Calculated properties

According to DFT (PBEsol), zinc replacing tin in A15 triniobium tin (Zn doping level: 25%) has a density of states within about 0.4 eV of the Fermi level of 1.224 states/eV per atom.

According to DFT-LDA, Ge3C(11-20) (space group P-6m2) (3.6 Å slab) has a theoretical band gap of 0.0 eV.

At the rigid-ion Morse (force field) level, the (10-10) surface of wurtzite ZnO (space group P63mc) (5.7 Å film) shows a surface energy of 1.2 J/m².

According to DFT (PBEsol), PtCdAl2(10-10) (space group P-3m1) (10.7 Å slab) has a mean distance to the nearest neighbour of 2.518 Å, a distance between the film's outermost nuclei of 8.071 Å and a shortest distance between two atoms of 2.421 Å.

According to HSEsol, aluminum thiophosphate(100) (space group I-4) (8.3 Å slab) has an ionization energy of 7.2 eV.

At the DFT (PBEsol) level, a neutral Ir vacancy in SrCaIr3O8 (space group R3m) (26-atom cell) shows a mean outward shift of the defect site's first shell of neighbours of 0.275 Å and a largest shift of a host atom of 0.395 Å.

According to r2SCAN meta-GGA, a two-dimensional crystal of titanium(IV) sulfide (space group P-3m1) (1-layer) (remark: doubtful: the gap is so narrow that the bands may be crossed or inverted) has a theoretical smallest direct gap of 0.568 eV.

At the rev-vdW-DF2 level, a neutral molybdenum vacancy in WMoS2Se2 (space group P-6m2) (relative to the pure elements, supercell of 24 atoms) (remark: doubtful: it includes the strain energy of another functional's geometry) shows a formation energy of 6.6 eV.

At the DFT (PBE) level, NaLiFe2As2 (space group P4mm) shows a density of states within about 0.4 eV of the Fermi level of 0.626 states/eV per atom.

According to HSE06@PBE, the (11-20) surface of AlBN2 (space group R3m) (4.3 Å film) has an electron affinity of 3.3 eV.

According to WC, Mg2SnSiN4(100) (space group I-4) (4.7 Å slab) has an electron affinity of 3.6 eV.

At the DFT (PBEsol) level, NiAgAl2(11-20) (space group R-3m) (4.2 Å slab) shows a work function of 4.5 eV.